Simulation summary

DFT-r2SCAN predicts that a zirconium–nitrogen defect pair (Zr_Al–N_O) in alpha-Al₂O₃ (in its lowest form at each charge) (remark: the supercell may bias an open shell's anisotropy; not checked against measurements) has a lowest eigenvalue of the elastic dipole tensor in charge state +1, with the Fermi level at the VBM (positive for lattice expansion) of 16.8 eV, an intermediate principal value of the elastic dipole tensor (positive = expansive) for charge state +1, Fermi level at the VBM of 19.8 eV and a maximum principal elastic dipole, charge +1, EF − E_VBM = 0 (positive for expansion) of 23.7 eV.
PBEsol ΔSCF on r2SCAN+rVV10 geometries predicts that a surface Pd atom (bonded to H and 9 Pd, and to Si of the adsorbate; 0.1 Å above the adsorbate-free surface's top heavy atom) beside reacted SiH2I2 (split into SiH (on Pd), H (on Pd) and 2 × I (on Pd)) on bare (111)-oriented palladium surface (coverage 0.95 per nm²) (remark: its lab check passed, but had no case like this; other products may be lower) has a Pd 3d5/2 binding energy (referenced to the Fermi level, calibrated to one measured line) of 335.92 eV and a ΔBE(Pd 3d5/2) vs. the substrate peak of 0.83 eV.
harmonic transition-state theory on r2SCAN+rVV10//rev-vdW-DF2 predicts that the reaction HCOOH* → HCO* + OH* on Ru(0001) precovered with 2.9 tmm per nm² (1.02 nm² cell, tmm: trimethylenemethane) (remark: the same calculation in rev-vdW-DF2 missed its lab check on clean surfaces' barriers) has a log10(kf/s⁻¹) at 200 °C of 10.9, a log10(kf/s⁻¹) at 300 °C of 11.3 and a log10(kf/s⁻¹) at 400 °C of 11.6.
B3LYP-D4/C-PCM with no outer waters predicts that [Ru(C₂O₄)(OH)(H₂O)₃]⁻(aq) (octahedral, singlet, ligand bound by 2 carboxyl O; ligand, in any protonation state: oxalate) has a r(Ru–O_carboxyl) of 2.088 Å, a Ru–O(hydroxo) bond length of 2.073 Å, a shortest Ru–Ow bond distance of 2.177 Å and a Ru–H2O bond length (max) of 2.212 Å.
HSE06-D3(BJ)//r2SCAN+rVV10 with a CCSD(T) cluster correction gives the etch step (*O)2SiF2 + HF(g) + iPrOH(g) → (*O)SiF3 + *OH + CH3(CH(CH3)(OH))(g) (HF breaking the Si-O back bond, with iPrOH as the proton's relay; once the site has reacted with 1 HF) on noncrystalline SiO₂ surface with 4.1 OH per 100 Å² (at the Si that starts bonded to F at 1.57, F at 1.58, O at 1.60 and O at 1.61 Å, whose 1.61 Å bond breaks, 1.45 nm² cell) (remark: r2SCAN+rVV10 missed its lab check on barriers; one patch of a glass that a learned potential made; one site of one small amorphous model; the surface is metastable, as it has a lower form) an E_act (adsorbed reactants → TS) of 0.71 eV and a ΔE_overall (maximum of later-state minus earlier-state energy, incl. desorption) of 1.00 eV.
r2SCAN+rVV10//rev-vdW-DF2 predicts that the reaction Ni(CH2CHCH2)(Cp)* → Ni(Cp)* + CH2CHCH2* on Si-terminated NiSi2(111) precovered with 2.6 N(CH3)2 per nm² (1.15 nm² cell) (remark: the same calculation in rev-vdW-DF2 missed its lab check on clean surfaces' barriers) has an energy barrier for the surface reaction from the adsorbed initial state of 0.44 eV, an ETS relative to the gas-phase reactant of -1.01 eV and a transition-state destabilisation relative to the clean surface, both energies referenced to the gas (positive = less stable) of 0.50 eV.
rev-vdW-DF2//r2SCAN+rVV10 gives the etch step (*Ge)SiCl3 + Cl(g) → *Ge• + SiCl4(g) (Cl• breaking the last Si-Ge back bond, from the Si side; once the site has reacted with 2 Cl2) on Si₀.₅Ge₀.₅(100)(2×1) with one Cl per dimer atom (at a site where one Si atom starts bonded to Cl at 2.07, Cl at 2.07, Cl at 2.09, Cl at 2.68, Ge at 2.55 Å, 1.22 nm² cell) (remark: r2SCAN+rVV10 missed its lab check on barriers; includes the strain of a crowded layer; one random arrangement of the alloy; semilocal DFT tends to lower or remove radicals' barriers) an E(TS) − E(adsorbed state) of 0.33 eV.
r2SCAN on HSE06 geometries predicts that a substitutional manganese impurity at the silicon site in sinoite (Si₂N₂O) (charge -2, spin 5/2, about C1 symmetry) has a total manganese spin population of 4.46 electrons, a total nitrogen spin population of 0.30 electrons, a total oxygen spin population of 0.13 electrons and a total silicon spin population of 0.11 electrons.